Calculated properties

hydroxyl-covered monoclinic HfO₂(1̄11) with OH densities of 2.3 nm⁻² (terminal) and 2.3 nm⁻² (bridging), surface O atom (bonded to Hf, and to Hf of the adsorbate; accepting an H bond from O; level with the adsorbate-free surface's top heavy atom) beside the adsorbed product of the step O-Hf(NEtMe)3* + O → O-Hf(NEtMe)2(NMeCHMe)* + OH (earlier: Hf(NEtMe)4 binds at O-H and loses NEtMe as HNEtMe), coverage = 0.76/nm2
functional: r2SCAN on r2SCAN+rVV10 geometries
remark: the product may have lower forms
ground-state Bader charge of O: -1.24 e
final-state partial charge on O from Bader analysis, including the charge of the core hole: -0.75 e

hydroxylated hexagonal La₂O₃(0001) with a surface OH concentration of 10.0 × 10¹⁴ cm⁻², O atom (in C5H7O2; bonded to C, and to La of the surface) of reacted acetylacetone (enol) (split into C5H7O2 (on La) and H (on O)), coverage = 0.83/nm2
functional: r2SCAN on r2SCAN+rVV10 geometries
remark: one of several forms of this termination; the surface is metastable, as it has a lower form; other products may be lower
ground-state Bader charge of O: -1.24 e